Calculated properties

Calculations on MgBeSn2P2As2 (P1) (+2% biaxial strain in the (001) plane) with DFT-HSE06 yield a lattice constant a of 5.812 Å, a lattice constant b of 5.818 Å, a lattice constant c of 6.968 Å, a density of 4.190 g/cm³, a mean distance to the nearest neighbour of 2.367 Å and a shortest distance from Be to its first shell of neighbours of 2.218 Å.
Calculations on La4AsPBr4 (C2/m) with r2SCAN+D3(BJ) yield a lattice constant a of 21.43 Å, a lattice constant b of 4.287 Å, a lattice constant c of 7.419 Å, a density of 5.095 g/cm³, a mean distance to the nearest neighbour of 3.013 Å and a β of the conventional cell of 110.2 °.
With DFT-r2SCAN, we obtain for ordered Sr0.5Ca0.5RuGe (P4mm) a lattice constant a of 4.352 Å, a lattice constant c of 6.948 Å, a density of 5.994 g/cm³, a mean distance to the nearest neighbour of 2.677 Å and a mean distance from Ge to its 4 nearest neighbours of 2.485 Å.
With DFT-r2SCAN, we obtain for Pt2Au3 (R-3m) (+2% biaxial strain in the (0001) plane) a lattice constant a of 2.897 Å, a lattice constant c of 34.61 Å, a density of 19.42 g/cm³, a mean distance to the nearest neighbour of 2.839 Å, a shortest distance from Au to its first shell of neighbours of 2.837 Å and a longest distance from Au to its first shell of neighbours of 2.897 Å.
With DFT-r2SCAN, we obtain for ordered ZnS0.5Te0.5 (P3m1) (under uniaxial strain of +1.5% in the [0001] direction) a lattice constant a of 4.051 Å, a lattice constant c of 6.787 Å, a density of 4.999 g/cm³, a mean distance to the nearest neighbour of 2.425 Å, a shortest distance from S to its first shell of neighbours of 2.341 Å and a longest distance from S to its first shell of neighbours of 2.440 Å.
Calculations on Sr3As2 (P-3m1) with DFT-PBEsol yield a lattice constant a of 5.208 Å, a lattice constant c of 6.723 Å, a density of 4.340 g/cm³, a mean distance to the nearest neighbour of 3.131 Å and a mean distance from Sr to its 11 nearest neighbours of 3.509 Å.
With DFT-HSE06, we obtain for Mg2Hg4Se5S (Cm) (under biaxial strain of -0.75% in the (100) plane) a lattice constant a of 7.463 Å, a lattice constant b of 12.74 Å, a lattice constant c of 6.952 Å, a density of 6.421 g/cm³, a mean distance to the nearest neighbour of 2.558 Å and a shortest distance from Se to its first shell of neighbours of 2.570 Å.
With DFT-r2SCAN, we obtain for InGa5Sb6 (R3) (under biaxial strain of -2% in the (0001) plane) a lattice constant a of 7.418 Å, a lattice constant c of 21.79 Å, a density of 5.727 g/cm³, a mean distance to the nearest neighbour of 2.633 Å, a shortest distance from In to its first shell of neighbours of 2.769 Å and a longest distance from In to its first shell of neighbours of 2.794 Å.
Calculations on ordered Sn0.5Ge0.5Se0.5Te0.5 (R3m) with DFT-r2SCAN yield a lattice constant a of 4.205 Å, a lattice constant c of 22.14 Å, a density of 5.849 g/cm³, a mean distance to the nearest neighbour of 2.826 Å, a shortest distance from Ge to its first shell of neighbours of 2.831 Å and a longest distance from Ge to its first shell of neighbours of 3.181 Å.
Calculations on BaInFeF6 (P3m1) with DFT-HSE06 yield a lattice constant a of 5.838 Å, a lattice constant c of 4.732 Å, a density of 5.017 g/cm³ and a mean distance to the nearest neighbour of 2.118 Å.
With DFT-r2SCAN, we obtain for Mg3ZnSe4 (R-3m) a lattice constant a of 3.844 Å, a lattice constant c of 37.64 Å, a density of 4.698 g/cm³ and a mean distance to the nearest neighbour of 2.708 Å.
With DFT-HSE06, we obtain for Ag2HgGeS3Se (Cm) a lattice constant a of 8.108 Å, a lattice constant b of 8.000 Å, a lattice constant c of 7.175 Å, a density of 5.711 g/cm³, a mean distance to the nearest neighbour of 2.376 Å and a β of the conventional cell of 123.9 °.